[vdW-DF-cx] LuIn₂BiTe₄ (P2/m, no. 10): volume = 33.0 Å³/atom